DFT results

When Mg3GaN3 (space group P4/mmm) is calculated with TPSS, the density of states within about 0.2 eV of the Fermi energy is 0.316 states/eV per atom. When La2PBr2 (space group C2/m) is calculated with r2SCAN+D3(BJ), the density of states within about 0.4 eV of the Fermi energy is 0.317 states/eV per atom. We ran HISS on Zr3BN (space group R-3) (fixed Zr3CN cell) and found that its theoretical Eg is 0.00 eV. When ordered Mg0.5Zn0.5S0.25Te0.5Se0.25 (space group Pm) is calculated with PBEsol (remark: doubtful), the static εr is 9.6. When ordered PbSe0.25Te0.75 (space group P4/mmm) (+3% biaxial strain parallel to (110), zero out-of-plane strain) is calculated with LC-ωPBE, the theoretical Eg is 4.79 eV. We ran HSE06 on ordered In0.6Ga0.4As0.8Sb0.2 (space group R3m) (+2% biaxial strain parallel to (0001), zero out-of-plane strain) and found that its theoretical Eg is 0.00 eV. We ran vdW-DF2 on Rb3BiSe4 (space group I-43m) and found that its volume per atom is 39.0 Å³/atom. We ran HSEsol on HfSn3S3Se5 (space group P3m1) (+1.5% axial strain along [11-20] at fixed cross-section) and found that its theoretical Eg^dir is 1.497 eV.